First-principles data

At the DFT (PBE) level, the (110) surface of half-Heusler TiCoSb (space group F-43m) (12.5 Å film) shows an ionization potential of 4.3 eV.

At the DFT (r2SCAN) level, the (11-20) surface of KO3Cl phase II (space group R3m) (11.4 Å film) shows an ionization potential of 6.8 eV.

According to DFT (PBE), a (10-10) film of AlN (about 14 Å thick) has an ionization potential of 5.6 eV.

According to DFT (PBEsol), an ordered Mg0.5Zn0.5O(010) slab (space group Cm, No. 8) (film 6.5 angstroms in thickness) has an ionization potential of 5.7 eV.

At the DFT (PBE) level, the (100) surface of ZrTiO4 (space group Pmma) (7.8 Å film) shows an ionization potential of 6.6 eV.

At the WC level, a wurtzite ZnS(10-10) slab (space group P6_3mc, No. 186) (film 16.7 angstroms in thickness) shows an ionization potential of 6.1 eV. In experiments on ZnS (phase not stated), the ionisation energy is 7.6 eV.

According to DFT (PBEsol), a GaScAlN3(110) slab (space group I4mm, No. 107) (film 4.3 angstroms in thickness) has an ionization potential of 4.2 eV.

At the WC level, the (10-10) surface of wurtzite GaP (space group P63mc) (6.7 Å film) shows an ionization potential of 5.4 eV. In the lab, GaP (F-43m) shows an ionisation energy of 6.01 eV.

At the rVV10 level, a GeSc2SeTe3(010) slab (space group Imm2, No. 44) (film 8.8 angstroms in thickness) shows an ionization potential of 4.7 eV.

According to PBEsol+D3(BJ), an ordered Ga0.6Al0.4As(100) slab (space group Imm2, No. 44) (film 8.1 angstroms in thickness) has an ionization potential of 5.2 eV.

According to PBE+D3(BJ), a 2D form of AgP2SbSe6 (space group C2, No. 5) (1 layer thick) has an ionization potential of 5.3 eV.

According to DFT (r2SCAN), a sheet of Ge2Bi2Se5 (space group P-3m1) (2 layers) has an ionization potential of 5.5 eV.